First-principles data

Calculations on an Ir atom occupying an Al lattice site in wurtzite AlN in P6_3mc (charge +1, spin 1/2, about C1 symmetry, nucleus: Al with 4 N at 1.87 to 1.92 Å, 3.17 Å from the atom with the most spin) with DD-PBE0 on HSE06 geometries yield a quadrupole coupling constant C_Q(²⁷Al) of 3.68 MHz and an atomic spin population (Voronoi partitioning) of 0.008 electrons.